Simulation summary

* GaZnNi (Pmmm, No. 47): GGA-PBEsol formation energy -0.28 eV/atom
* Co4IrMn (F-43m, No. 216): SevenNet-l3i5 (machine-learned potential) formation energy 0.04 eV/atom